Task: estimate the PBEsol result for a (11-20) slab of Ru$_2$PtNiAl$_4$ (R-3m, no. 166) (8.4 Å slab) (remark: doubtful).
Answer: mean density of states in a window of roughly ±0.2 eV centred on E$_F$ 0.462 states/eV per atom

Q: What does LDA give for Mn$_{Ni}$ (5-fold site) in HfTi$_2$Ni$_2$Si$_3$ (Pm, no. 6) (1 out of 8)?
A: The mean density of states in a window of roughly ±0.4 eV centred on E$_F$ is 0.816 states/eV per atom.

Q: What does PBEsol give for a (110) slab of TiTaWRu (P4mm, no. 99) (17.7 Å slab)?
A: The work function is 4.64 eV.

Task: estimate the PBEsol result for a neutral O interstitial in Ba6GaSb2 (P31m) (27-atom cell, from the pure elements).
Answer: ΔE$_f$ -4.80 eV

Q: What does HISS give for TiRh$_5$As (P4/mmm, no. 123)?
A: The mean density of states in a window of roughly ±0.4 eV centred on E$_F$ is 0.455 states/eV per atom.

Q: What does SG4 give for the (100) surface of TiTa (P4/nmm) (11.4 Å film)?
A: The work function is 3.54 eV.

Task: estimate the r2SCAN result for a (100) slab of IrCu$_8$ (I4/mmm, no. 139) (7.6 Å slab).
Answer: theoretical energy gap 0.00 eV

Q: What does DD-RSH-CAM give for Tl2O2ClBr (Pmm2)?
A: The theoretical maximum bandgap in the neighbourhood of the Fermi energy is 2.592 eV and the theoretical highest occupied to lowest unoccupied eigenvalue gap is 2.592 eV.

Q: What does r2SCAN give for Hf$_{Ta}$ in Ta$_3$Zn$_2$N (P4$_1$32, no. 213) (1 out of 12)?
A: The ΔE$_{sub}$ is -0.21 eV.

Task: estimate the HISS result for A15 V3Sn (Pm-3n).
Answer: theoretical energy gap 0.00 eV
When V3Sn (Pm-3n) is measured, the band gap is 0 eV (A15, a metal, no gap).

Task: estimate the LDA result for cobalt ditelluride (C2/m, no. 12).
Answer: ΔH$_f$ -0.16 eV/atom
When CoTe2 (Pnnm) is measured, the formation enthalpy is -19.5 kcal/mol (measured at 603-723 K, corrected to 298 K with estimated heat capacity change, emf cell).

Task: estimate the r2SCAN result for Mo$_{i}$ (q = 0) in MoSn$_3$S$_4$Te$_4$ (Cm, no. 8) (supercell of 24 atoms).
Answer: mean density of states in a window of roughly ±0.4 eV centred on E$_F$ 0.329 states/eV per atom

Task: estimate the r2SCAN result for the (110) surface of Rb4Hg2O (C2/m) (12.4 Å film).
Answer: E$_{surf}$ 0.15 J m⁻²

Q: What does rev-vdW-DF2 give for Ti$_2$TaMo$_6$ (C2/m, no. 12) (remark: doubtful: it includes the strain energy of another functional's geometry)?
A: The ΔH$_f$ is -0.09 eV/atom.

Task: estimate the LDA result for Fe$_{Co}$ in Sc$_3$CoIn (P6$_3$/mmc, no. 194) (1 out of 6).
Answer: mean density of states in a window of roughly ±0.4 eV centred on E$_F$ 0.917 states/eV per atom

Task: estimate the HSE06 result for a (111) slab of tellurium (Pm-3m, no. 221) (10.9 Å slab).
Answer: electron affinity (EA) 5.55 eV
When Te (P3121) is measured, the electron affinity is 4.6 eV.